## amorphous In-Ga-Zn oxide (In:Ga:Zn = 5:1:3), In atom (with a share of the trapped electrons; neighbours O at 2.16, 2.23, 2.24, 2.25 and 2.52 Å; nearest metal Zn at 2.75 Å; 2.0 Å from the defect) at an O vacancy (charge 0; the missing O was bonded to 3 In and 1 Zn; nearest metals Zn at 1.7 Å, In at 2.0 Å, In at 2.2 Å, In at 2.8 Å and Zn at 3.0 Å)
LAK ΔSCF on r2SCAN geometries results
remark: not checked against measurements; a learned potential made the glass; it may ionize in a larger cell
ΔE_B(In 3d) with respect to the pristine-film In average: -0.60 eV